Simulation summary

Within DFT-LDA, a (010) slab of SnPb3Se2Te2 (Cm, No. 8) (film 6.6 angstroms in thickness) is found to have an ionization energy of 4.78 eV.
Within DFT-LDA, the neutral point defect Te_i in Mo3TiS6Te2 (P1, No. 1) (24 atoms per supercell) (remark: doubtful: the cells may differ in a second way, such as a distortion that only some of them made, so their differences needn't come from the stated change) is found to have an electronic density of states near the Fermi level (within about 0.4 eV) of 0.354 states/eV per atom.
Within r2SCAN+SOC, a (010) slab of Ag3SF2 (Immm, No. 71) (film 4.9 angstroms in thickness) is found to have an electronic density of states near the Fermi level (within about 0.2 eV) of 0.246 states/eV per atom.
Within SCAN+rVV10, a (110) slab of Nb-Pd compound NbPd2 (I4/mmm, No. 139) (film 11.8 angstroms in thickness) is found to have an electronic density of states near the Fermi level (within about 0.2 eV) of 0.612 states/eV per atom.
Within SevenNet-0+D3(BJ) (machine-learned potential), Cu2TeCl6 (R-3) is found to have a C44 of 6.39 GPa and a Poisson's ratio (Hill) of 0.324.
Within r²SCAN, the point defect Sr_Ca (18-fold site) in calcium platinum palladium boride CaPt3PdB (P6/mmm, No. 191) (x_Sr = 25%) is found to have an electronic density of states near the Fermi level (within about 0.4 eV) of 0.437 states/eV per atom.
Within PBEsol+DMFT, the Pt-Ni-Al compound Pt4NiAl5 (Cmmm, No. 65) is found to have a largest paramagnetic-state d-shell local moment at long times of 0.042 Bohr magnetons, a largest equal-time local magnetic moment of any d shell of 0.927 Bohr magnetons and a quasiparticle mass renormalization of 1.040.
A (100) slab of Mg-Ir compound MgIr8 (I4/mmm, No. 139) (film 8.2 angstroms in thickness) was studied in HSE (remark: doubtful: it includes the strain energy of another functional's geometry), where its E_surf equals 3.16 J/m^2.
the Pd-Au-Cu compound Pd5AuCu2 (I4/mmm, No. 139) was studied in DFT-LDA, where its electronic density of states near the Fermi level (within about 0.4 eV) equals 0.908 states/eV per atom.
Within GGA-PBEsol, the point defect Bi_Zr (site 1 of 2) in TiZr2SiO8 (Cmm2, No. 35) (1 out of 8) is found to have a calculated largest spacing between adjacent energy levels near the Fermi level of 1.335 eV and a calculated energy separation between the highest filled and lowest empty states of 0.000 eV.
A (11-20) slab of V-Mo compound V6Mo (R-3, No. 148) (film 5.6 angstroms in thickness) was studied in r²SCAN, where its WF equals 4.21 eV.
Within GGA-PBEsol, a (101) slab of Nb-W-Al compound Nb5W4Al (P4/mmm, No. 123) (film 6.4 angstroms in thickness) is found to have a calculated VBM–CBM gap of 0.00 eV.
Within r²SCAN, NpOs2Si2 (I4/mmm) is found to have an electronic density of states near the Fermi level (within about 0.2 eV) of 0.542 states/eV per atom, a spin polarization P close to the Fermi level of 14.28 % and a largest single-site spin moment (m_max) of 3.571 Bohr magnetons.
The (100) surface of Ti6C2N (P42/mnm) (5.0 Å film) was studied in r²SCAN, where its mean NN distance equals 2.040 Å, its geometric slab thickness excluding atomic radii equals 3.881 Å and its shortest interatomic distance equals 1.970 Å.
Within r²SCAN, Ag substituting for Au (site 1 of 3) in Ba2Au4Sn3Sb (C222) (1 in 12) is found to have an electronic density of states near the Fermi level (within about 0.4 eV) of 0.434 states/eV per atom.
Within rev-vdW-DF2, Cl substituting for Se (6-fold site) in As8Se3 (R-3m) (1 in 12) is found to have an electronic density of states near the Fermi level (within about 0.4 eV) of 0.233 states/eV per atom.